According to DFT-r2SCAN, D513 Ni2Al3(11-20) with one adsorbed F atom per cell (135 Å² surface supercell) has a mean Al-F bond length between added atoms and the substrate of 1.87 Å. According to r2SCAN ΔSCF, O-site C adjacent to O-site F in ZrHfO₄ (space group Pc) (polar orthorhombic phase, Hf and Zr in alternate (001) planes, charge -3, on the O site with 2 Hf at 2.12 to 2.24 Å and 2 Zr at 2.15 to 2.26 Å and the O site with 2 Hf at 2.04 to 2.13 Å and 1 Zr at 2.17 Å, atom: Hf with 5 O at 2.08 to 2.28 Å, 1 C at 2.11 Å and 1 F at 2.43 Å, 2.1 Å from the defect) (remark: such values missed their lab check, which had only other elements; the frozen core may make Hf's shifts 10 to 20% too large) has a core-level Hf 4f binding-energy shift (relative to the perfect crystal) of -1.18 eV, an initial-state part of the Hf 4f shift (relative to the perfect crystal) of -0.84 eV and a final-state (screening) part of the Hf 4f shift (relative to the perfect crystal) of -0.34 eV. According to one-shot HSE06 on r2SCAN+rVV10 orbitals and geometries, a vacuum-separated ZrO₂ (1̄11) slab containing 6 cation layers and constructed from the monoclinic structure (space group P21/c) (bare, doped with 1 Ge for Zr per 44 Å² cell, dopants in the second cation layer) (remark: not checked against measurements; the k-mesh can miss a band edge) has an ionisation energy (face near the dopants) of 7.52 eV, an ionisation energy (far face) of 7.60 eV, an electron affinity (face near the dopants) of 2.48 eV, an electron affinity (far face) of 2.55 eV and a calculated band gap (counting any surface states) of 5.04 eV. At the HISS level, a-HfO₂/a-In₃GaZn₂O₈ interface with a nearby oxygen vacancy (2.0 Å deep in a-HfO₂ from interface 1, bonded to 2 Hf and 1 Zn, for EF at the valence band edge of a-In₃GaZn₂O₈ and O₂ molecules as the reservoir) (remark: one site in one model; not converged with the cell's size; not checked against measurements) shows a formation energy (charge 0) of 5.23 eV. At the RPBE//rev-vdW-DF2 level, ring-C6 adsorbed on Si-terminated PtSi(011) (axes b < a < c) (ring-C6: a ring of bare carbon atoms) (remark: the same calculation in rev-vdW-DF2 missed its lab check) shows a formation energy (against CH4(g) and H2(g)) of 14.56 eV. According to r2SCAN-D4/SMD//B3LYP-D4, Ga–P bond oxidation in Ga(OH)₂(H₂O)-PH₂ (GaP model cluster) by aqueous HO₂⁻ (microsolvated by 3 additional H2O, c(etchant) = 1 mol/L, oxidation in multiple steps) (remark: this method missed its lab check; includes the metal's uptake of water; the metal may hold too few waters) has a Gibbs energy of the reactant complex relative to the separated reactants (25 °C) of -54.2 kJ/mol, a Gibbs energy of the first transition state relative to the separated reactants (P-O forms and O-O breaks, 25 °C) of 2.7 kJ/mol, a Gibbs energy of the first intermediate relative to the separated reactants (with the bond whole and no new group other than water on the metal after the oxidant has split, 25 °C) of -314.3 kJ/mol, a Gibbs energy of the second transition state relative to the separated reactants (2 H transfers, 25 °C) of -320.3 kJ/mol, a Gibbs energy of the second intermediate relative to the separated reactants (with the bond whole and no new group other than water on the metal after the oxidant has split, 25 °C) of -381.6 kJ/mol and a Gibbs energy of the third transition state relative to the separated reactants (Ga-O forms, Ga-P breaks and 2 H transfers, 25 °C) of -329.1 kJ/mol. At the r2SCAN+rVV10//rev-vdW-DF2 level, the reaction Al(N(CH3)2)3Cl* → Al(N(CH3)2)2Cl* + N(CH3)2* on Al-terminated γ-TiAl(110) (remark: the same calculation in rev-vdW-DF2 missed its lab check; the slab's lower magnetic state isn't used) shows an activation barrier from the adsorbed reactant of 0.63 eV. According to DFT (LDA), TiO₂ in the anatase structure ((001) film at +3% biaxial strain, space group P41212, the ideal anatase cell's axes a ≤ b, single domain at 0 K and fixed strain) (remark: the same calculation in r2SCAN+rVV10 missed its lab check) has a permittivity between fields of ±1 MV/cm (normal to the film) of 28.1, a polarization induced by 1 MV/cm (normal to the film) of 2.40 μC/cm² and an energy density stored at 1 MV/cm (normal to the film) of 1.21 J/cm³. According to B2GP-PLYP-D3(BJ)//ωB97X-D3(BJ), the gas-phase dissociative electron attachment e⁻ + TiCl(NMe2) → TiCl⁻ + NMe2 (remark: not checked against measurements) has a thermochemical threshold energy at 0 K of 2.50 eV. At the HSE06-D3(BJ)//r2SCAN+rVV10 level, the reaction CH3* + H* → CH4(g) (recombinative desorption) at the two atoms of one dimer (Si-CH3 and Si-H) on otherwise H-passivated Si(001)-2×1 surface (cell cross-section 2.36 nm² parallel to the surface) (remark: r2SCAN+rVV10 missed its lab check on barriers) shows an activation barrier of 2.90 eV and a reverse barrier (from the adsorbed products) of 1.12 eV. At the ωB97M-V/SMD//B3LYP-D4 level, the cleavage of the Ga–N bond by aqueous OH⁻ in the Ga(OH)₂(H₂O)-NHGa(OH)₂(H₂O) cluster model of GaN (hydrolytic pathway, 1 M etchant, 3 added explicit waters) (remark: this method missed its lab check; the metal has fewer neighbors than in many solids, so may react far more easily than its film; the metal may hold too few waters; ωB97M-V's barriers on metals are below measured ones; forms with a further bridge, which can be much lower, were left out) shows a gas-phase electronic part of the Gibbs energy barrier at 25 °C of 88.4 kJ/mol, a continuum solvation part of the Gibbs energy barrier at 25 °C of -18.3 kJ/mol, a zero-point part of the Gibbs energy barrier at 25 °C of -7.5 kJ/mol, a thermal enthalpy part of the Gibbs energy barrier at 25 °C of -0.7 kJ/mol and an entropic (-TΔS) part of the Gibbs energy barrier at 25 °C of 1.3 kJ/mol. At the DFT-PBEsol level, a single Cu adatom on bare wurtzite ZnO(10-10) (remark: the same calculation in r2SCAN+rVV10 missed its lab check on metal adatoms) shows an adsorption energy from the free atom (negative if bound) of -1.933 eV. At the LDA on r2SCAN+rVV10 geometries level, a shorted capacitor of polar (Pca21) Hf0.5Zr0.5O2 (001) between Mo(110) electrodes (8 cation planes thick, ordered alloy, bcc Mo strained to fit the film, abrupt single-domain model, polarization counted from cubic fluorite, with 1/2 O removed for each outermost cation at its top interface) (remark: not checked against measurements; such voltages were far off in lab checks, mostly with the wrong sign) shows a built-in voltage (top electron barrier minus bottom, at zero displacement field) of -0.27 V. At the PBEsol ΔSCF on r2SCAN+rVV10 geometries level, an O atom (bonded to Mo, and to Ru of the surface) of intact adsorbed MoOCl4 on Ru(0001)-(2×2) with 0.25 ML of O in hcp sites (at a coverage of 0.99/nm²) (remark: not checked against measurements; at best metastable, as a reacted form is lower) shows a core-level O 1s binding-energy shift (relative to O bonded to Mo in gaseous MoOCl4, after adding the adsorbate-free surface's work function) of -3.27 eV. At the r2SCAN+rVV10 level, HBr on an amorphous SiO₂ film surface with [OH] = 4.1 nm⁻² (0.69 intact molecules per nm²) (remark: one small patch, and a learned potential made the glass; the surface is metastable, as it has a lower form) shows a deformation energy of the surface of 0.09 eV, a deformation energy of the adsorbate of 0.06 eV, an interaction energy of the deformed adsorbate and surface of -0.64 eV, a nonlocal dispersion term of the adsorption energy of -0.10 eV, a zero-point energy change on adsorption of 0.05 eV and a highest harmonic wavenumber of the adsorbate of 1809 cm-1. According to DFT-r2SCAN, oxygen vacancy in amorphous indium–gallium–zinc oxide (In:Ga:Zn atomic ratio 5:1:6) (realization no. 1 of the 162-atom cell) (remark: a learned potential made the glass; not checked against measurements; the highest saddle's energy is only estimated) has a long-range migration barrier from the deepest site (charge +2) of 1.00 eV. According to HSE06+rVV10 on r2SCAN+rVV10 geometries, single Cs adatom on a free-standing pristine 1T-PtSe₂ monolayer (remark: the same calculation in r2SCAN+rVV10 missed its lab check; may not be converged) has an energy relative to the free atom (at the transition state for passing through) of 4.25 eV. According to ωB97M-V/SMD//B3LYP-D4 with no outer waters, aqueous [Zn(C4H4O5)(H2O)5] (octahedral, singlet, ligand bound by 1 carboxyl O, protonated at alcohol O; ligand, in any protonation state: L-malate) has a HOMO energy of -9.827 eV, a LUMO energy (may be a diffuse state) of 0.444 eV, a continuum solvation energy of -243.0 kJ/mol and a dipole moment of 20.12 D. At the DFT-r2SCAN level, Na on Si's site in 4H-SiC (space group P63mc) (on the 2a site with 4 C neighbours at a mean 1.88 Å) (remark: the spin is unsure) shows a unpaired electrons (charge +1) of 2, a unpaired electrons (charge 0) of 3, a unpaired electrons (charge -1) of 2, a unpaired electrons (charge -2) of 1, a unpaired electrons (charge -3) of 0.0 and a local moment on the Na atom (charge 0, in its PAW sphere) of 0.05 μB. According to a collision-limit estimate on CCSD(T)//PBE0-D3(BJ), the gas-phase reaction SbH2(vinyl) → SbH2 + vinyl (remark: not checked against measurements) has a log10 of an upper bound on the high-pressure rate constant in s⁻¹ (200 °C) of -11.3, a log10 of an upper bound on the high-pressure rate constant in s⁻¹ (300 °C) of -6.2 and a log10 of an upper bound on the high-pressure rate constant in s⁻¹ (400 °C) of -2.5. According to DFT-HSE06, O-site C adjacent to interstitial H in alpha-Al₂O₃ (charge 0, spin 1/2, about C1 symmetry, nucleus: O with 4 Al at 1.86 to 1.99 Å, 2.81 Å from the atom with the most spin) has a principal ¹⁷O hyperfine value (smallest in size) of -10.8 MHz, a principal ¹⁷O hyperfine value (middle in size) of -10.9 MHz, a principal ¹⁷O hyperfine value (largest in size) of -27.9 MHz and a core-polarization part of the isotropic ¹⁷O hyperfine coupling of 4.31 MHz. At the DFT-r2SCAN level, antipolar orthorhombic (Pbca) HfO₂ doped with 6.25 cat.% Sn (zero stress, one Hf₃₀Sn₂O₆₄ special quasirandom structure (SQS)) (remark: not checked against measurements) shows a shortest edge of the pseudocubic cell of 5.006 Å, a middle edge of the pseudocubic cell of 5.062 Å and a longest edge of the pseudocubic cell of 5.227 Å. At the binary-encounter-Bethe (BEB) theory on Hartree-Fock orbitals with an ωB97M-V threshold level, gaseous Me2O (name: dimethyl ether) (remark: not checked against measurements) shows a total electron-impact ionization cross section at 12 eV of 0.189 Å², a total electron-impact ionization cross section at 15 eV of 0.607 Å², a total electron-impact ionization cross section at 20 eV of 1.96 Å², a total electron-impact ionization cross section at 30 eV of 4.34 Å², a total electron-impact ionization cross section at 50 eV of 6.56 Å² and a total electron-impact ionization cross section at 70 eV of 7.19 Å². At the DFT-r2SCAN level, an O atom (bonded to 2 In and 2 Zn; 3.86 Å from the defect) at interstitial H (charge -1; as H on metal; nearest metals Zn at 1.7 Å, In at 1.9 Å, Zn at 3.2 Å, Ga at 3.3 Å and Ga at 3.3 Å) in amorphous oxide with a metal composition of In:Ga:Zn = 1:1:2 (remark: not checked against measurements; a learned potential made the glass; usually not the lowest form at this charge; without the cell's charged background, about 0.2 eV higher per unit of positive charge; with the core hole its sign may differ) shows an initial-state O 1s binding-energy shift (relative to its element's mean in the defect-free film) of -0.10 eV and an initial-state O 1s binding-energy shift (relative to the same atom without the defect) of -0.01 eV.